First-principles data

Calculations on monoclinic Hg3O2Cl2 (space group P21/c) with r2SCAN yield a net magnetic moment of 0.00 μB per atom.